Calculated properties

gaseous Te(OMe) (name: methoxotellurium) was studied in ωB97X-D3(BJ), where its r(Te-O) equals 1.937 Å.
gaseous TeOF3⁻ (singlet, anion of: trifluorooxotellurium) was studied in ωB97X-D3(BJ), where its r(Te-O) equals 1.771 Å, its smallest tellurium–fluorine internuclear separation (central atom to ligand) equals 1.912 Å, its longest centre–ligand distance r_max(Te–F) equals 2.011 Å, its θ_min(F–Te–F) equals 83 degrees, its widest F–Te–F angle equals 165 degrees and its smallest F–Te–O bond angle equals 95 degrees.
gaseous TeOF⁺ (singlet, cation of: fluorooxotellurium) was studied in ωB97X-D3(BJ), where its r(Te-O) equals 1.729 Å, its r(Te-F) equals 1.832 Å and its θ_F-Te-O equals 103 degrees.